Simulation summary

Task: estimate the PBEsol+DMFT result for substitutional lithium on the silver site (LiAg) (site 2 of 2) in Co2AgCu2 [P3m1] (25% Li substitution).
Answer: largest persistent d-electron local moment in the paramagnet 1.147 μ_B and largest instantaneous d-shell moment m_inst 1.728 μ_B

Q: What does hybrid DFT (HSE06) give for substitutional nitrogen on the oxygen site (NO) (next to 1 Nb) in ZrNbO4F [P2221] (substituted fraction x = 1/16) (remark: doubtful)?
A: The computed largest gap near EF is 2.201 eV.

Task: estimate the vdW-DF3-opt2 result for Pd2Au3Cu [C2/m].
Answer: density of electronic states g(E) within roughly 0.4 eV on either side of the Fermi level 0.468 states/eV per atom

Q: What does r²SCAN+SOC give for substitutional lanthanum on the barium site (LaBa) in BaRh2Zn2 [I4/mmm] (substituted fraction x = 1/5)?
A: The density of electronic states g(E) within roughly 0.4 eV on either side of the Fermi level is 0.391 states/eV per atom.

Q: What does DFT (r2SCAN) give for substitutional titanium on the yttrium site (TiY) in YRuCu [C2/m] (substituted fraction x = 1/12)?
A: The ΔE_sub is 0.82 eV.

Task: estimate the PET-OMat-S (machine-learned potential) result for ScTlGeCl6 [P312].
Answer: softest optical mode frequency at q = 0 (negative if unstable) 24.85 cm-1

Task: estimate the DFT (r2SCAN) result for CaMg2ZnN [P4/mmm].
Answer: E_form -0.41 eV atom⁻¹

Q: What does r²SCAN+SOC give for the (11-20) surface plane of Sc4C2SbTe [P-6m2] (8.6 Å slab) (remark: doubtful: it includes the strain energy of another functional's geometry)?
A: The surface energy per unit area is 1.21 J/m2.

Q: What does hybrid DFT (HSE06) give for the (101) surface plane of Ba3In2O4S2 [I4/mmm] (12.7 Å slab)?
A: The computed bandgap is 1.45 eV.

Q: What does DFT (PBEsol) give for the neutral silicon vacancy (VSi) in Hf4SiN2 [Cmcm] (42-site supercell, all Δμ = 0 relative to the elemental phases)?
A: The ΔEf is 2.25 eV.

Q: What does SG4 give for BaAg6P2 [P4/mmm]?
A: The density of electronic states g(E) within roughly 0.4 eV on either side of the Fermi level is 0.296 states/eV per atom.

Task: estimate the DFT (r2SCAN) result for MnPd3Al4 [P4/mmm] (remark: doubtful).
Answer: E_form -0.75 eV atom⁻¹

Task: estimate the DFT (r2SCAN) result for a neutral beryllium self-interstitial (Be_i) in RbBe4As3 [P4/mmm] (64-site supercell, all Δμ = 0 relative to the elemental phases) (remark: doubtful).
Answer: ΔEf 3.65 eV

Task: estimate the SevenNet-0 (machine-learned potential) result for B substituting for Si in orthorhombic Ba2SiO4 [Pnma] (1 in 4).
Answer: ΔE_sub 3.43 eV

Q: What does r²SCAN+D3(BJ)-ATM give for the (111) surface plane of Pd6Zn2B [Fm-3m] (18.3 Å slab)?
A: The surface energy per unit area is 1.59 J/m2.

Q: What does DFT (r2SCAN) give for a neutral iridium antisite on the palladium site (IrPd) (site 1 of 2) in IrPd3 [I4/mmm] (32-site supercell, μ_Ir at the Ir-rich limit)?
A: The ΔEf is 0.27 eV.

Q: What does hybrid DFT (HSE06) give for CrBO4 [I-4]?
A: The E_form is -1.88 eV atom⁻¹.

Q: What does DFT (PBEsol) give for Hf4NiPd7Sn4 [P-43m] (remark: doubtful: the cell and its end members may not have kept one structure)?
A: The formation energy referenced to the Fm-3m phases of HfPd2Sn and HfNi2Sn is 9.269 meV atom⁻¹.

Task: estimate the hybrid DFT (HSE06) result for a neutral interstitial fluorine atom (F_i) in SnHfGe2O7 [C2] (33-site supercell, all Δμ = 0 relative to the elemental phases).
Answer: ΔEf -1.77 eV

Q: What does MS-B86bl give for an atomically thin sheet of WReS2Se2 [Cm] (layer number N = 1)?
A: The absorptance of the freestanding film at 589 nm is 4.696 % and the absorptance of the freestanding film at 193 nm is 15.26 %.

Task: estimate the mBJ result for the neutral zinc vacancy (VZn) in MgZnAl4O8 [R3m] (56-atom host supercell).
Answer: total spin magnetic moment of the cell 2 μ_B and maximum site-projected spin moment 0.413 μ_B

Task: estimate the PBEsol+DMFT result for B2 CoGa [Pm-3m].
Answer: largest persistent d-electron local moment in the paramagnet 0.205 μ_B and largest instantaneous d-shell moment m_inst 1.371 μ_B

Q: What does DFT-LDA give for CrIr2Rh [Ama2] (remark: doubtful: it includes the strain energy of another functional's geometry)?
A: The E_form is -0.16 eV atom⁻¹.

Task: estimate the PET-OMat-S (machine-learned potential) result for the (100) surface plane of SrPt2GaGe [P4/nmm] (4.3 Å slab).
Answer: surface energy per unit area 0.68 J/m2